DFT results

Task: estimate the rev-vdW-DF2 result for HBr adsorbed on an aluminum-terminated Al₃Ta(110) slab precovered with 7.2 bromine atoms per nm² (lateral cell area: 1.4 nm²) (remark: the surface itself rearranges; the layer has a lower arrangement that the search missed; may include a further rebuilding of the surface).
Answer: bromine–hydrogen bond length in the adsorbate 1.45 angstrom